At the rev-vdW-DF2 level, Ga2Sb2S (space group R-3m) shows a theoretical density of 4.49 g/cm3, a decomposition energy (negative if stable) of 262 meV/atom and a density of states at the Fermi energy of 0.08 per eV per atom.
At the a learned potential, on a structure that the potential relaxed and DFT didn't level, IrO2H (space group Pnma) shows a MLIP-relaxed volume (no DFT relaxation) of 8.67 A^3/atom, a MLFF formation energy E_form of the MLFF-optimised structure without DFT re-optimisation of -0.804 eV per atom and a MLIP energy above competing phases (MLIP-relaxed structure, no DFT relaxation) of 111 meV/atom.
According to r2SCAN+rVV10, Fe3Zn3As4 (space group Pmm2) has a V/N of 16.9 A^3/atom.
According to r2SCAN+rVV10, Ag2Be2SnS5 (space group P-3m1) has a theoretical density of 4.57 g/cm3, a decomposition energy (negative if stable) of 165 meV/atom, a cohesive energy per atom of 3.83 eV per atom and a density of states at the Fermi energy of 0.31 per eV per atom.